Crystal  Symmetry  Functional  Mean atomic volume [Å^3/atom]
Na6CTe  P-6m2  PBEsol  24.9
orthorhombic Ba₃Mg₂Hf₃Sb₁₀  Amm2  PET-OMat-S (machine-learned potential)  28.2